Computed values

Compound; Case; Functional; Remark; Result
free pair of neutral fluorine and silicon atoms; energy: CM frame, scattering: classical, potential: repulsive part, state: lowest found; scalar-relativistic LDA; not checked against measurements; "momentum-transfer cross section (at 100 eV) 2.05 Å²; momentum-transfer cross section (at 300 eV) 1.15 Å²; momentum-transfer cross section (at 1000 eV) 0.474 Å²; momentum-transfer cross section (at 3000 eV) 0.190 Å²"
free pair of neutral chromium and technetium atoms; energy: CM frame, scattering: classical, potential: repulsive part, state: lowest found; scalar-relativistic ωB97M-V; not checked against measurements; "momentum-transfer cross section (at 100 eV) 3.51 Å²; momentum-transfer cross section (at 300 eV) 2.31 Å²; momentum-transfer cross section (at 1000 eV) 1.34 Å²; momentum-transfer cross section (at 3000 eV) 0.700 Å²"
free pair of neutral sodium and calcium atoms; energy: CM frame, scattering: classical, potential: repulsive part, state: lowest found; scalar-relativistic CCSD(T); not checked against measurements; "momentum-transfer cross section (at 100 eV) 2.98 Å²; momentum-transfer cross section (at 300 eV) 1.50 Å²; momentum-transfer cross section (at 1000 eV) 0.689 Å²; momentum-transfer cross section (at 3000 eV) 0.285 Å²"
an isolated pair of neutral Pd and Ir atoms; lowest electronic state found, classical scattering by the repulsive part of the potential, by centre-of-mass energy; scalar-relativistic MP2; not checked against measurements; momentum-transfer cross section (at 100 eV) 5.07 Å²
free pair of neutral boron and rhenium atoms; energy: CM frame, scattering: classical, potential: repulsive part, state: lowest found; scalar-relativistic r2SCAN; not checked against measurements; "momentum-transfer cross section (at 100 eV) 2.51 Å²; momentum-transfer cross section (at 300 eV) 1.48 Å²; momentum-transfer cross section (at 1000 eV) 0.715 Å²; momentum-transfer cross section (at 3000 eV) 0.327 Å²"
an isolated pair of neutral Na and Bi atoms; lowest electronic state found, classical scattering by the repulsive part of the potential, by centre-of-mass energy; scalar-relativistic ωB97M-V; not checked against measurements; "momentum-transfer cross section (at 100 eV) 4.00 Å²; momentum-transfer cross section (at 300 eV) 2.43 Å²; momentum-transfer cross section (at 1000 eV) 1.24 Å²; momentum-transfer cross section (at 3000 eV) 0.612 Å²"
free pair of neutral calcium and niobium atoms; energy: CM frame, scattering: classical, potential: repulsive part, state: lowest found; scalar-relativistic MP2; "not checked against measurements; less sure, as one determinant describes the pair poorly"; "momentum-transfer cross section (at 100 eV) 4.05 Å²; momentum-transfer cross section (at 300 eV) 2.47 Å²; momentum-transfer cross section (at 1000 eV) 1.30 Å²"
an isolated pair of neutral N and Ni atoms; lowest electronic state found, classical scattering by the repulsive part of the potential, by centre-of-mass energy; scalar-relativistic CCSD(T); not checked against measurements; "momentum-transfer cross section (at 100 eV) 1.89 Å²; momentum-transfer cross section (at 300 eV) 1.11 Å²; momentum-transfer cross section (at 1000 eV) 0.557 Å²; momentum-transfer cross section (at 3000 eV) 0.237 Å²"
free pair of neutral helium and barium atoms; energy: CM frame, scattering: classical, potential: repulsive part, state: lowest found; scalar-relativistic ωB97M-V; not checked against measurements; "momentum-transfer cross section (at 100 eV) 2.05 Å²; momentum-transfer cross section (at 300 eV) 1.01 Å²; momentum-transfer cross section (at 1000 eV) 0.394 Å²; momentum-transfer cross section (at 3000 eV) 0.147 Å²"
free pair of neutral rhodium and rhenium atoms; energy: CM frame, scattering: classical, potential: repulsive part, state: lowest found; scalar-relativistic MP2; "not checked against measurements; less sure, as one determinant describes the pair poorly; far from CCSD(T), as second order isn't enough"; momentum-transfer cross section (at 100 eV) 4.82 Å²
an isolated pair of neutral Na and Se atoms; lowest electronic state found, classical scattering by the repulsive part of the potential, by centre-of-mass energy; scalar-relativistic r2SCAN; not checked against measurements; "momentum-transfer cross section (at 100 eV) 2.96 Å²; momentum-transfer cross section (at 300 eV) 1.74 Å²; momentum-transfer cross section (at 1000 eV) 0.858 Å²; momentum-transfer cross section (at 3000 eV) 0.389 Å²"
free pair of neutral helium and zirconium atoms; energy: CM frame, scattering: classical, potential: repulsive part, state: lowest found; scalar-relativistic LDA; not checked against measurements; "momentum-transfer cross section (at 100 eV) 1.63 Å²; momentum-transfer cross section (at 300 eV) 0.811 Å²; momentum-transfer cross section (at 1000 eV) 0.313 Å²; momentum-transfer cross section (at 3000 eV) 0.108 Å²"
free pair of neutral palladium and lead atoms; energy: CM frame, scattering: classical, potential: repulsive part, state: lowest found; scalar-relativistic MP2; not checked against measurements; "momentum-transfer cross section (at 100 eV) 5.74 Å²; momentum-transfer cross section (at 300 eV) 3.79 Å²; momentum-transfer cross section (at 1000 eV) 2.18 Å²"
free pair of neutral palladium and cesium atoms; energy: CM frame, scattering: classical, potential: repulsive part, state: lowest found; scalar-relativistic r2SCAN; not checked against measurements; "momentum-transfer cross section (at 100 eV) 5.30 Å²; momentum-transfer cross section (at 300 eV) 3.54 Å²; momentum-transfer cross section (at 1000 eV) 2.03 Å²; momentum-transfer cross section (at 3000 eV) 1.10 Å²"
free pair of neutral oxygen and argon atoms; energy: CM frame, scattering: classical, potential: repulsive part, state: lowest found; scalar-relativistic MP2; not checked against measurements; "momentum-transfer cross section (at 100 eV) 2.04 Å²; momentum-transfer cross section (at 300 eV) 1.21 Å²; momentum-transfer cross section (at 1000 eV) 0.529 Å²; momentum-transfer cross section (at 3000 eV) 0.209 Å²"
free pair of neutral potassium and cadmium atoms; energy: CM frame, scattering: classical, potential: repulsive part, state: lowest found; scalar-relativistic MP2; not checked against measurements; "momentum-transfer cross section (at 100 eV) 4.33 Å²; momentum-transfer cross section (at 300 eV) 2.56 Å²; momentum-transfer cross section (at 1000 eV) 1.37 Å²; momentum-transfer cross section (at 3000 eV) 0.676 Å²"
free pair of neutral nitrogen and aluminum atoms; energy: CM frame, scattering: classical, potential: repulsive part, state: lowest found; scalar-relativistic ωB97M-V; not checked against measurements; "momentum-transfer cross section (at 100 eV) 1.84 Å²; momentum-transfer cross section (at 300 eV) 0.921 Å²; momentum-transfer cross section (at 1000 eV) 0.391 Å²; momentum-transfer cross section (at 3000 eV) 0.146 Å²"
free pair of neutral phosphorus and xenon atoms; energy: CM frame, scattering: classical, potential: repulsive part, state: lowest found; scalar-relativistic MP2; not checked against measurements; "momentum-transfer cross section (at 100 eV) 4.73 Å²; momentum-transfer cross section (at 300 eV) 2.72 Å²; momentum-transfer cross section (at 1000 eV) 1.34 Å²"
free pair of neutral hydrogen and bismuth atoms; energy: CM frame, scattering: classical, potential: repulsive part, state: lowest found; scalar-relativistic Hartree-Fock; not checked against measurements; "momentum-transfer cross section (at 100 eV) 1.35 Å²; momentum-transfer cross section (at 300 eV) 0.650 Å²; momentum-transfer cross section (at 1000 eV) 0.251 Å²; momentum-transfer cross section (at 3000 eV) 0.0907 Å²"
free pair of neutral hydrogen and silver atoms; energy: CM frame, scattering: classical, potential: repulsive part, state: lowest found; scalar-relativistic LDA; not checked against measurements; "momentum-transfer cross section (at 100 eV) 1.02 Å²; momentum-transfer cross section (at 300 eV) 0.512 Å²; momentum-transfer cross section (at 1000 eV) 0.188 Å²; momentum-transfer cross section (at 3000 eV) 0.0600 Å²"
an isolated pair of neutral C and S atoms; lowest electronic state found, classical scattering by the repulsive part of the potential, by centre-of-mass energy; scalar-relativistic PBE0; "not checked against measurements; the basis may hold a barely bound electron too tightly"; momentum-transfer cross section (at 3000 eV) 0.153 Å²
an isolated pair of neutral Ca and Tl atoms; lowest electronic state found, classical scattering by the repulsive part of the potential, by centre-of-mass energy; scalar-relativistic PBE0; not checked against measurements; "momentum-transfer cross section (at 100 eV) 4.88 Å²; momentum-transfer cross section (at 300 eV) 2.94 Å²; momentum-transfer cross section (at 1000 eV) 1.59 Å²; momentum-transfer cross section (at 3000 eV) 0.831 Å²"
free pair of neutral germanium and cesium atoms; energy: CM frame, scattering: classical, potential: repulsive part, state: lowest found; scalar-relativistic PBE0; not checked against measurements; "momentum-transfer cross section (at 100 eV) 5.13 Å²; momentum-transfer cross section (at 300 eV) 3.12 Å²; momentum-transfer cross section (at 1000 eV) 1.71 Å²; momentum-transfer cross section (at 3000 eV) 0.896 Å²"
an isolated pair of neutral K and Pt atoms; lowest electronic state found, classical scattering by the repulsive part of the potential, by centre-of-mass energy; scalar-relativistic ωB97M-V; not checked against measurements; "momentum-transfer cross section (at 100 eV) 4.24 Å²; momentum-transfer cross section (at 300 eV) 2.69 Å²; momentum-transfer cross section (at 1000 eV) 1.50 Å²; momentum-transfer cross section (at 3000 eV) 0.783 Å²"